{"formula": "Ca4FeO5", "sg": "I4/m", "case": "(001) surface, 9.4 Å film", "xc": "r²SCAN", "remark": "doubtful: the run may have ended in a false, metastable or unconverged electronic or spin state", "E_vac − E_CBM [eV]": 1.44}
{"formula": "CaY2Se4", "sg": "P2/m", "case": "neutral Ca interstitial, 28-atom cell", "xc": "SOGGA11-X", "maximum site-projected spin moment [μ_B]": 0.000}
{"formula": "AlGa₆As₄Sb₃", "sg": "P1", "case": "neutral As on the Sb site (site 3 of 3), 28-atom supercell, elemental reference states", "xc": "DFT-LDA", "remark": "doubtful: it includes the strain energy of another functional's geometry", "formation enthalpy [eV]": -0.31}
{"formula": "SrTcO₃ (strontium technetium oxide)", "case": "(110) thin film, thickness t ≈ 10 Å (ordered-cell indices), Se substitution at the outermost O sites", "xc": "WC", "E_vac − E_CBM [eV]": 4.03}
{"formula": "Ta₃O₇F (010) surface", "sg": "Cmmm", "case": "film thickness 10.7 Å", "xc": "GGA-PBEsol", "E_vac − E_CBM [eV]": 3.27}
{"formula": "Nb₂VWC₃ (niobium vanadium tungsten carbide)", "sg": "R3m", "case": "neutral Nb self-interstitial, 28-atom supercell, elemental reference states", "xc": "WC", "remark": "doubtful: it includes the strain energy of another functional's geometry", "formation enthalpy [eV]": 4.00}
{"formula": "intermetallic YScGa", "case": "(100) thin film, thickness t ≈ 8 Å (ordered-cell indices), In substitution at the outermost Ga sites", "xc": "HSEsol", "vacuum work function [eV]": 4.21}
{"formula": "hexagonal delafossite CuYO₂ (112̄0) surface", "case": "film thickness 3.5 Å", "xc": "DFT-LDA", "theoretical energy gap [eV]": 2.42, "measured": "bulk CuYO2 (phase not stated): optical gap = 3.5 eV"}
{"formula": "AcOCl", "sg": "P4/nmm", "case": "(100) surface, 6.3 Å film", "xc": "r²SCAN", "ionization potential (IP) [eV]": 5.08}
{"formula": "In₂ZrF₆ (indium zirconium fluoride)", "sg": "C2/m", "case": "(010) surface plane, film thickness 3.9 Å", "xc": "HSE", "E_vac − E_CBM [eV]": 2.72}
{"formula": "Ca₃V₂O₈ (calcium vanadium oxide)", "sg": "C2/m", "case": "Pd atom occupying a Ca lattice site (site 1 of 2), site fraction 1/12", "xc": "HSE", "total spin moment m_s of the cell [μ_B]": 2, "maximum site-projected spin moment [μ_B]": 1.444}
{"formula": "Nb₂MoO₈ (niobium molybdenum oxide)", "sg": "P1", "case": "Zr atom occupying a Nb lattice site (site 2 of 2), site fraction 1/6", "xc": "optPBE-vdW", "remark": "doubtful", "total spin moment m_s of the cell [μ_B]": 0.162, "maximum site-projected spin moment [μ_B]": 0.022}
{"formula": "KRhSe2", "sg": "P-3m1", "case": "(10-10) surface, 9.9 Å film", "xc": "HSE", "surface energy [J/m2]": 0.49}
{"formula": "SrCO3", "sg": "Imm2", "case": "B substituting for C, 1 in 8", "xc": "MS0", "total spin moment m_s of the cell [μ_B]": 1, "maximum site-projected spin moment [μ_B]": 0.505}
{"formula": "Pt₄HfS₄Se₆", "sg": "C2/m", "case": "two-dimensional crystal, 1 ML", "xc": "N12", "remark": "doubtful: it includes the strain energy of another functional's geometry", "ΔE_f [eV atom⁻¹]": -0.55}
{"formula": "ordered PdTeSe₀.₅S₀.₅", "case": "Cl atom occupying a Se lattice site in a sheet, site fraction 1/4", "xc": "r²SCAN", "remark": "doubtful: it includes the strain energy of another functional's geometry", "substitutional energy [eV]": -0.34}
{"formula": "Ti4CuNi", "sg": "P4/mmm", "xc": "r²SCAN", "bulk modulus B_0 [GPa]": 142}
{"formula": "MgBeZnTe₃ (magnesium beryllium zinc telluride)", "sg": "P3m1", "case": "(112̄0) surface plane, film thickness 6.4 Å", "xc": "HSE", "average nearest-neighbor distance [angstrom]": 2.528, "vertical distance between the film's topmost and bottommost nuclei [angstrom]": 4.889, "smallest interatomic separation [angstrom]": 2.370}
{"formula": "NbTi₃C₂N₂ (112̄0) surface", "sg": "R3m", "case": "film thickness 6.1 Å", "xc": "GGA-PBEsol", "vacuum work function [eV]": 3.74}
{"formula": "intermetallic V₂Cr₃", "sg": "I4/mmm", "case": "neutral vacant Cr site (14-fold site), in the vanadium-rich limit, using a cell of 25 atoms", "xc": "MACE-MPA-0 (machine-learned potential)", "formation enthalpy [eV]": 3.16}
{"formula": "TaWMo2C4", "sg": "P3m1", "case": "(11-20) surface, 7.3 Å film", "xc": "vdW-DF-cx", "vacuum work function [eV]": 4.51}
{"formula": "Fe₃ZnC (iron zinc carbide)", "sg": "Pm3̄m", "case": "Ga atom occupying a Zn lattice site, site fraction 1/8", "xc": "MS1", "remark": "doubtful: it includes the strain energy of another functional's geometry", "substitutional energy [eV]": -0.51}
{"formula": "Al₄SbTe₃", "sg": "I4/mmm", "xc": "r²SCAN", "DOS within ~0.4 eV of E_F [states/eV per atom]": 0.317}
{"formula": "RuLaSbO₆ (112̄0) surface", "sg": "P312", "case": "film thickness 5.3 Å", "xc": "r²SCAN+D3(BJ)", "remark": "doubtful: it includes the strain energy of another functional's geometry", "surface energy [J/m2]": 1.22}